DFT results

| Formula | Space group | System | Theory | Remark | Strong-absorption onset (α = 10 μm⁻¹) [eV] | R at 589 nm [%] | n at 589 nm | Optical extinction coefficient at a wavelength of 589 nm | n at 193 nm | Optical extinction coefficient at a wavelength of 193 nm |
|---|---|---|---|---|---|---|---|---|---|---|
| Tl3SO3F3 | R3, No. 146 | - | revPBE0 | - | 3.914 | 7.829 | 1.777 | 0.000 | 2.127 | 0.967 |
| Cd4CaBaAs4 | Cmmm, No. 65 | - | HSE06 | - | 1.562 | 43.47 | 4.295 | 1.534 | 0.965 | 2.087 |
| Ba2SnO2Se2 | P21/m | - | PBEsol | - | 2.360 | 25.62 | 3.039 | 0.176 | 1.905 | 1.536 |
| RbMgBiCl6 | P312 | at 3 GPa | LAK | - | 4.798 | 9.583 | 1.897 | 0.000 | 1.990 | 1.330 |
| InCuSr2O3S | P4/nmm, No. 129 | - | HSE06 | - | 4.119 | 14.08 | 2.201 | 0.013 | 2.286 | 0.802 |
| AlGaSe2 | P-6m2, No. 187 | - | HSE06+D3 | - | 3.567 | 20.41 | 2.648 | 0.000 | 2.318 | 2.303 |
| FeKF6 | R-3, No. 148 | lattice parameters set to KOsF6 values | r2SCAN | - | 2.649 | 14.69 | 2.242 | 0.045 | 1.912 | 1.016 |
| KBrI6 | R-3m, No. 166 | - | r2SCAN | doubtful: it relaxed to a cell whose proportions differ from the given one's by over 8% | 1.909 | 24.30 | 2.851 | 0.484 | 1.913 | 0.797 |